CaB2O4 (Pna21): calculated and measured properties

Density
- calculated, r2SCAN meta-GGA: 3.36 g/cm³
- measured: 3.052 g/cm³ (III, high-pressure form made at 15-25 kbar)